At the harmonic transition-state theory on r2SCAN+rVV10//rev-vdW-DF2 level, the reaction NH2* → NH* + H* on Ir(111) precovered with 7.8 NH per nm² (1.03 nm² cell) (remark: the same calculation in rev-vdW-DF2 missed its lab check on clean surfaces' barriers; the barrier may be far too high, as the path may not begin at the reactant's lowest pose; the layer rearranges into a higher form than its reference, and a lower one may exist; the barrier may be too low, as DFT didn't follow the whole path) shows a log10 of the rate constant of the forward reaction in s⁻¹ at 200 °C of -4.4, a log10 of the rate constant of the forward reaction in s⁻¹ at 300 °C of -1.4, a log10 of the rate constant of the forward reaction in s⁻¹ at 400 °C of 0.7 and a log10 k_b (s⁻¹ per site, unit coverages) at 300 °C of 0.1.
At the harmonic transition-state theory on RPBE//rev-vdW-DF2 level, the reaction CHC(O)CF2O* → CHC(CF2)O* + O* on Cu(111) shows a log10 of the rate constant of the forward reaction in s⁻¹ at 200 °C of -2.4, a log10 of the rate constant of the forward reaction in s⁻¹ at 300 °C of 0.4, a log10 of the rate constant of the forward reaction in s⁻¹ at 400 °C of 2.3 and a log10 k_b (s⁻¹ per site, unit coverages) at 300 °C of 9.2.
According to harmonic transition-state theory on RPBE//rev-vdW-DF2, the reaction Ni(acac)2* → Ni(acac)* + acac* on Al/Ni-terminated NiAl(110) (acac: acetylacetonate) (remark: no saddle was found on the path) has a log10 of the rate constant of the forward reaction in s⁻¹ at 200 °C of 9.5, a log10 of the rate constant of the forward reaction in s⁻¹ at 300 °C of 10.3, a log10 of the rate constant of the forward reaction in s⁻¹ at 400 °C of 10.8, a log10 k_b (s⁻¹ per site, unit coverages) at 300 °C of 2.2 and a log10 of the reactive sticking coefficient at 300 °C of -8.2.
According to harmonic transition-state theory on optB88-vdW//rev-vdW-DF2, the step in which adsorbed CCHCH2CO and adsorbed O react to give adsorbed CCHCHCO and adsorbed OH on Ru(0001) (remark: the same calculation in rev-vdW-DF2 missed its lab check on barriers) has a log₁₀(k_1/s⁻¹), forward step, per site with θ = 1 for each adsorbed reactant, T = 200 °C of 0.6, a log₁₀(k_1/s⁻¹), forward step, per site with θ = 1 for each adsorbed reactant, T = 300 °C of 2.8, a log₁₀(k_1/s⁻¹), forward step, per site with θ = 1 for each adsorbed reactant, T = 400 °C of 4.4 and a log10 k_b (s⁻¹ per site, unit coverages) at 300 °C of 5.4.
At the harmonic transition-state theory on r2SCAN+rVV10//rev-vdW-DF2 level, the reaction Ti(CH3)2Cp2* → Ti(CH3)2(Cp)* + (Cp)* on Al-terminated Al3Ti(110) (remark: the same calculation in rev-vdW-DF2 missed its lab check on barriers; may include the slab's own magnetism; it probably has a faster way to split; only an estimate, as no saddle converged) shows a log10 of the rate constant of the forward reaction in s⁻¹ at 200 °C of -4.6, a log10 of the rate constant of the forward reaction in s⁻¹ at 300 °C of -1.2, a log10 of the rate constant of the forward reaction in s⁻¹ at 400 °C of 1.2, a log10 k_b (s⁻¹ per site, unit coverages) at 300 °C of -6.2 and a log10 of the reactive sticking coefficient at 300 °C of -13.0.
At the harmonic transition-state theory on r2SCAN+rVV10//rev-vdW-DF2 level, the reaction CH4* → CH3* + H* on Rh(211) (remark: the same calculation in rev-vdW-DF2 missed its lab check on barriers; the slab's lower magnetic state isn't used) shows a log10 of the rate constant of the forward reaction in s⁻¹ at 200 °C of 8.2, a log10 of the rate constant of the forward reaction in s⁻¹ at 300 °C of 8.9, a log10 of the rate constant of the forward reaction in s⁻¹ at 400 °C of 9.4, a log10 k_b (s⁻¹ per site, unit coverages) at 300 °C of 6.1 and a log10 of the reactive sticking coefficient at 300 °C of -1.5.
According to harmonic transition-state theory on rev-vdW-DF2, the Ta(CH3O)2N(a) → Ta(CH3O)2(a) + N(a) step on an ε-TaN(10-11) slab terminated by N (remark: this method missed its lab check on barriers) has a log10 of the rate constant of the forward reaction in s⁻¹ at 200 °C of -1.9, a log10 of the rate constant of the forward reaction in s⁻¹ at 300 °C of 0.8, a log10 of the rate constant of the forward reaction in s⁻¹ at 400 °C of 2.7 and a log10 k_b (s⁻¹ per site, unit coverages) at 300 °C of 9.5.
At the harmonic transition-state theory on RPBE//rev-vdW-DF2 level, the reaction CCC* → C2* + C* on Mo(110) shows a log10 of the rate constant of the forward reaction in s⁻¹ at 200 °C of 3.9, a log10 of the rate constant of the forward reaction in s⁻¹ at 300 °C of 5.5, a log10 of the rate constant of the forward reaction in s⁻¹ at 400 °C of 6.7 and a log10 k_b (s⁻¹ per site, unit coverages) at 300 °C of -0.6.
According to harmonic transition-state theory on r2SCAN+rVV10//rev-vdW-DF2, AlH(CH3)2* → Al(CH3)2* + H* on Al/Ir-terminated IrAl(110) (remark: the same calculation in rev-vdW-DF2 missed its lab check on barriers; a bond is so stretched that an adsorbate may be little more than its pieces; it probably has a faster way to split) has a log10 of the rate constant of the forward reaction in s⁻¹ at 200 °C of 10.2, a log10 of the rate constant of the forward reaction in s⁻¹ at 300 °C of 10.7 and a log10 of the rate constant of the forward reaction in s⁻¹ at 400 °C of 11.1.
According to harmonic transition-state theory on r2SCAN+rVV10//rev-vdW-DF2, scission of surface-bound CHCHCHCHCHCHCHC into surface-bound CHCHCHCH and CHCHCHC on the Al termination of θ-CuAl2(001) (remark: the same calculation in rev-vdW-DF2 missed its lab check on barriers) has a log10 of the rate constant of the forward reaction in s⁻¹ at 200 °C of -2.1, a log10 of the rate constant of the forward reaction in s⁻¹ at 300 °C of 0.6, a log10 of the rate constant of the forward reaction in s⁻¹ at 400 °C of 2.6 and a log10 k_b (s⁻¹ per site, unit coverages) at 300 °C of 2.9.
According to harmonic transition-state theory on optB88-vdW//rev-vdW-DF2, the reaction CHOH* → COH* + H* on Al-terminated γ-TiAl(110) (remark: the same calculation in rev-vdW-DF2 missed its lab check on barriers) has a log10 of the rate constant of the forward reaction in s⁻¹ at 200 °C of 10.7, a log10 of the rate constant of the forward reaction in s⁻¹ at 300 °C of 11.2, a log10 of the rate constant of the forward reaction in s⁻¹ at 400 °C of 11.5 and a log10 k_b (s⁻¹ per site, unit coverages) at 300 °C of 5.3.
At the harmonic transition-state theory on rev-vdW-DF2 level, CH2CH* decomposition to CH2* + CH* on an Ni-terminated δ-Ni2Si(100) slab with axes labelled so that b < a < c (remark: this method missed its lab check on barriers) shows a log10 of the rate constant of the forward reaction in s⁻¹ at 200 °C of -0.1, a log10 of the rate constant of the forward reaction in s⁻¹ at 300 °C of 2.2, a log10 of the rate constant of the forward reaction in s⁻¹ at 400 °C of 3.8 and a log10 k_b (s⁻¹ per site, unit coverages) at 300 °C of 8.6.
At the harmonic transition-state theory on RPBE//rev-vdW-DF2 level, the reaction SiBr* + H* → HBr* + Si* on Si-terminated TaSi2(10-12) (remark: the surface itself rearranges; an earlier saddle may be higher) shows a log₁₀(k_1/s⁻¹), forward step, per site with θ = 1 for each adsorbed reactant, T = 200 °C of -4.8, a log₁₀(k_1/s⁻¹), forward step, per site with θ = 1 for each adsorbed reactant, T = 300 °C of -1.7, a log₁₀(k_1/s⁻¹), forward step, per site with θ = 1 for each adsorbed reactant, T = 400 °C of 0.5 and a log10 k_b (s⁻¹ per site, unit coverages) at 300 °C of 7.9.
According to harmonic transition-state theory on rev-vdW-DF2, SiF2I2* → SiFI2* + F* on Co/Si-terminated CoSi(100) (remark: this method missed its lab check on barriers; only an estimate, as no saddle converged) has a log10 of the rate constant of the forward reaction in s⁻¹ at 200 °C of 6.7, a log10 of the rate constant of the forward reaction in s⁻¹ at 300 °C of 7.8, a log10 of the rate constant of the forward reaction in s⁻¹ at 400 °C of 8.5, a log10 k_b (s⁻¹ per site, unit coverages) at 300 °C of -2.2 and a log10 of the reactive sticking coefficient at 300 °C of 0.0.
At the harmonic transition-state theory on rev-vdW-DF2 level, the reaction Ti(N(CH3)2)* → Ti* + N(CH3)2* on Si-terminated C54-TiSi2(111) (remark: this method missed its lab check on barriers; the saddle has no imaginary mode on a rigid slab; the surface itself rearranges) shows a log10 of the rate constant of the forward reaction in s⁻¹ at 200 °C of -1.6, a log10 of the rate constant of the forward reaction in s⁻¹ at 300 °C of 0.6, a log10 of the rate constant of the forward reaction in s⁻¹ at 400 °C of 2.2 and a log10 k_b (s⁻¹ per site, unit coverages) at 300 °C of 6.6.
At the harmonic transition-state theory on rev-vdW-DF2 level, CH3C(ads) → CH3(ads) + C(ads) on mixed-terminated (Al/Sc) Al3Sc(111) (remark: this method missed its lab check on barriers) shows a log10 of the rate constant of the forward reaction in s⁻¹ at 200 °C of -4.2, a log10 of the rate constant of the forward reaction in s⁻¹ at 300 °C of -1.0 and a log10 of the rate constant of the forward reaction in s⁻¹ at 400 °C of 1.2.